DFT results

Task: estimate the hybrid DFT (HSE06) result for Mg6Te5Se (C2/m, no. 12) (-2.4% uniaxial deformation along [010]).
Answer: maximum distance from Mg to its first-shell neighbors 3.056 Å and avg. transverse strain εT 0.559 %

Q: What does PET-OMat-S (machine-learned potential) give for YS (F-43m, no. 216)?
A: The E_form is -1.59 eV atom⁻¹.

Q: What does DFT (r2SCAN) give for Ti5Zn2Al (I4/mmm, no. 139)?
A: The atomic volume is 15.9 Å³ per atom.

Q: What does HSEsol give for PuGe3 (Pm-3m, no. 221) (remark: not the ground state)?
A: The calculated band-gap energy is 0.00 eV.

Q: What does r2SCAN+SOC give for ZrTa3Pt2Ge4 (Cm, no. 8)?
A: The density of states within about 0.2 eV of the Fermi energy is 0.355 states/eV per atom.

Task: estimate the DFT (LDA) result for AlB2-type CrB2 (P6/mmm) (+3% biaxial strain in the (0001) plane, other dimensions held).
Answer: net magnetization 0.08 Bohr magnetons per atom

Task: estimate the DFT-PBEsol result for Cs2NaYbI6 (Fm-3m) (remark: 4f levels left out).
Answer: modulus of rigidity (Hill average) 7.20 GPa, VRH Young's modulus 18.52 GPa, single-crystal elastic constant C11 29.94 GPa, single-crystal elastic constant C12 6.64 GPa and single-crystal elastic constant C44 5.16 GPa

Task: estimate the optPBE-vdW result for Ru2NiAl (P4/mmm, no. 123).
Answer: bulk modulus 220 GPa

Task: estimate the hybrid DFT (HSE06) result for Hg3ZnSe4 (Amm2, no. 38) (+1.5% (100) biaxial strain).
Answer: calculated Eg (direct) 0.190 eV

Q: What does DFT-PBEsol give for LiMgLa2Ru2Si4 (C222) (+1.5% biaxial strain in the (001) plane)?
A: The atomic volume is 18.2 Å³ per atom.

Task: estimate the DD-r2SCANH result for C3I3N3 (R-3c) (at 3 GPa).
Answer: calculated band-gap energy 3.98 eV

Task: estimate the MACE-MPA-0 (machine-learned potential) result for Ti2Mo2C3N (R-3m, no. 166).
Answer: E_form -0.65 eV atom⁻¹

Q: What does WC give for FePt2Mn (Pmmm, no. 47) (remark: not the ground state)?
A: The net magnetization is 1.74 Bohr magnetons per atom.

Q: What does DFT (r2SCAN) give for Hf7AlC2N2 (Pmm2) (at 8 GPa)?
A: The density of states within about 0.4 eV of the Fermi energy is 0.436 states/eV per atom.

Q: What does DFT (r2SCAN) give for Ba2SeH2 (I4/mmm, no. 139) (+0.8% uniaxial deformation along [100])?
A: The strain energy Es is 0.289 meV/atom and the uniaxial stress (+ tensile, − compressive) is 0.587 GPa.

Task: estimate the DFT-PBEsol result for CaZn (Pm-3m, no. 221).
Answer: a-axis lattice constant 3.613 Å, ρ 3.714 g/cm³ and mean NN distance 3.129 Å
Measurements on CaZn (CrB type, Cmcm) find a density of 3.23 g/cm³ (X-ray density, X-ray diffraction).